crystal  space group  functional  result  expt.
VOBr2  Ama2  r2SCAN+U  computed electronic band gap 1.41 eV  -
Sn$_3$RhNb$_2$Ti$_3$  #193  r2SCAN  D$_{calc}$ 7.94 g cm⁻³; E$_{coh}$ 5.06 eV per atom; electronic density of states at the Fermi level N(E$_F$) 0.91 per eV per atom  -
CrAu$_2$CoO$_4$  #164  r2SCAN+U  frozen-geometry energy gain of ferromagnetic over antiparallel order -14.2 meV per magnetic atom; Δ(E$_{AFM}$ − E$_{FM}$) per +1% volumetric strain 3.34 meV per magnetic atom; relative volume difference between parallel and antiparallel spin alignments (parallel minus antiparallel) 0.30 %; FM/AFM ratio of local magnetic moment magnitudes 1.01; absolute value of the change in E(↑↓) − E(↑↑) for a volume expansion of 1% 3.34 meV per magnetic atom; magnitude of ΔV/V needed to equalise the energies of the two magnetic phases 3.0 %  -
AuFeRb$_2$Cl$_6$  #139  r2SCAN+rVV10  total magnetic moment per atom 0.00 μB/atom  -
SrPd2Ge2  I4/mmm  r2SCAN  D$_{calc}$ 7.44 g cm⁻³; E$_{coh}$ 4.28 eV per atom; electronic density of states at the Fermi level N(E$_F$) 0.53 per eV per atom  -
Mg2CrRuO6  P-31c, No. 163  r2SCAN+rVV10  mean atomic volume 10.1 Å³/atom  -
Cr$_3$Cs$_2$P$_3$  #38  r2SCAN+rVV10  total magnetic moment per atom 0.31 μB/atom  -
SnMnZr  #129  r2SCAN  D$_{calc}$ 7.17 g cm⁻³; formation energy with respect to competing phases 29 meV per atom; E$_{coh}$ 4.46 eV per atom; electronic density of states at the Fermi level N(E$_F$) 0.49 per eV per atom  -
MgBrF  #59  r2SCAN+rVV10  computed minimum vertical gap between the valence and conduction bands 4.03 eV  -
Rh$_6$Y$_2$B  #225  PBE  mean atomic volume 15.4 Å³/atom  -
CoBrCl  Pna21  r2SCAN+U  D$_{calc}$ 3.37 g cm⁻³; formation energy with respect to competing phases 41 meV per atom  -
K$_2$O  #12  HSE06  computed minimum vertical gap between the valence and conduction bands 1.25 eV; D$_{calc}$ 1.72 g cm⁻³; formation energy with respect to competing phases 86 meV per atom  K2O (cubic, Fm-3m): density 2.3 g/cm³
Li2CoCrO4  Imma  r2SCAN+U  enthalpy of formation -2.04 eV per atom  -
Sn$_2$CdHgSr$_4$  #123  r2SCAN  mean atomic volume 32.7 Å³/atom  -
Pt$_2$Ir$_4$TaSc  #123  PBE  enthalpy of formation -0.74 eV per atom  -
CrK$_3$S$_2$F$_4$  #2  r2SCAN+rVV10  enthalpy of formation -2.37 eV per atom  -